Simulation summary

[r2SCAN+rVV10] TaCo₂S₃ (space group P2₁/m, monoclinic): principal EFG component V_zz at the Ta site = -18.8 ×10²¹ V/m², asymmetry parameter of the electric field gradient at Ta = 0.54, abs(C_Q) for Ta = 1440 MHz, highest nuclear quadrupole resonance frequency of tantalum = 299 MHz
[DFT (r2SCAN)] Cs3RhF7 (space group P4/mbm): per-atom electron population of the occupied Cs(5p) states = 5.9, occupied Cs 5p band center relative to the valence band maximum = -5.94 eV, per-atom electron population of the occupied Rh(4d) states = 6.6, occupied Rh 4d band center relative to the valence band maximum = -3.28 eV, per-atom electron population of the occupied F(2p) states = 5.6, occupied F 2p band center relative to the valence band maximum = -3.11 eV
[hybrid DFT (HSE06)] RbNbV2O8 (space group Pnma): calculated band gap = 4.00 eV
[hybrid DFT (HSE06)] TlYVCl6 (space group P-31c): max abs(m) in V atomic spheres = 2.51 μB
[DFT (r2SCAN)] VRuPt2 (space group Pmmn): m(V) = -0.76 μB, m(Ru) = 1.04 μB, m(Pt) = 0.22 μB
[hybrid DFT (HSE06)] Ni2In-type Rb₂S (space group P6₃/mmc, hexagonal): calculated E_g (direct) = 3.12 eV, calculated SOC-corrected band gap = 3.12 eV
[DFT (r2SCAN)] Sn₆PdLa₂ (space group Amm2, orthorhombic): L* = 79, CIELAB a* = 2, CIELAB b* = 3, C*_ab = 3
[DFT (r2SCAN)] In₃Ca₅ (space group P6̄2m, hexagonal): average Bader charge of Ca = 1.23 e, average Bader charge of In = -2.06 e
[r2SCAN+rVV10] InTeS (space group P2₁/c, monoclinic): bulk modulus B = 37 GPa
[r2SCAN+rVV10 shifted to the HSE06 gap] Nb2AsS10 (space group P21212): static refractive index n(0) = 2.49, ion-clamped dielectric constant = 6.19, refractive index at a wavelength of 589 nm = 2.79, long-wavelength birefringence = 0.272, birefringence (λ = 589 nm) = 0.471, E_onset (direct absorption, α = 1/μm) = 2.09 eV
[DFT (r2SCAN)] ScZrSeS (space group R3m): volume per atom = 18.9 Å³/atom
[DFT (r2SCAN)] Ti₂Gd₂O₅S₂ (space group I4/mmm, tetragonal): principal EFG component V_zz at the Gd site = 5.57 ×10²¹ V/m², asymmetry parameter of the electric field gradient at Gd = 0.00, abs(C_Q) for Gd = 171 MHz, highest nuclear quadrupole resonance frequency of gadolinium = 85.6 MHz, principal EFG component V_zz at the Ti site = 2.76 ×10²¹ V/m², asymmetry parameter of the electric field gradient at Ti = 0.00
[r2SCAN+rVV10] C₈H₁₂BrNO₃ (space group P1, triclinic): average Bader charge of C = 0.34 e, average Bader charge of H = 0.07 e, average Bader charge of O = -0.94 e, average Bader charge of N = -0.56 e, average Bader charge of Br = -0.14 e
[DFT (r2SCAN)] Nb₅ZrC₅ (space group C2/m, monoclinic): Re(ε) at 633 nm = 5.4, dielectric loss factor ε″ at 633 nm wavelength = 22
[r2SCAN shifted to the HSE06 gap] MoScO₄Cl (space group C2/m, monoclinic): index of refraction at 589 nm along a principal axis tilted 12° from a = 1.93, refractive index along the b axis at 589 nm = 1.94, n(589 nm) at 42° from c = 1.95
[r2SCAN shifted to the HSE06 gap] Rb2AuF5 (space group P4/mmm): static refractive index n(0) = 1.51, ion-clamped dielectric constant = 2.28, refractive index at a wavelength of 589 nm = 1.53, long-wavelength birefringence = 0.108, birefringence (λ = 589 nm) = 0.119, E_onset (direct absorption, α = 1/μm) = 5.21 eV